First-principles data

A15 Mo3Ir, gold replacing molybdenum, sublattice concentration 1/24 / r2SCAN+SOC / density of states within about 0.4 eV of the Fermi energy: 0.881 states/eV per atom
LaRhGe(11-20) surface (space group P63/mmc), slab thickness = 6.4 Å / r2SCAN / calculated energy gap: 0.00 eV